- iron monosilicide (FeSi) [C2/m, #12], (312̄) surface plane: r²SCAN vacuum work function 4.70 eV
- InGe₃N₅ [Cc, #9]: r²SCAN mass per unit volume 5.71 g/cm^3, energy relative to competing phases 105 meV/atom, atomization energy per atom 4.26 eV per atom
- BiRuO₅ [P1̄, #2]: r2SCAN+rVV10 ΔE_f -1.01 eV per atom
- ZrWMoO₇ [P1̄, #2]: r2SCAN+rVV10 ΔE_f -2.68 eV per atom